DFT results

At the r2SCAN+rVV10 level, the band of the C-C stretch of CH2 bonded to C and Si (mixed with the C-C stretch of CH3 bonded to C; one mode per cell) at the reacting site after the step O-H* + Si(nPr)Cl3 → O-Si(nPr)Cl2* + HCl on amorphous SiO2 with a surface OH density of 4.1 nm⁻² (slab model with a cell area of 1.5 nm²) (remark: one small patch, and a learned potential made the glass; the product may have lower forms) shows a mean length of the stretching bonds of 1.535 Å, a Cartesian force constant between the bond's two atoms (along the bond) of 16.3 eV/Å² and a share of the named motion in the band of 26 %.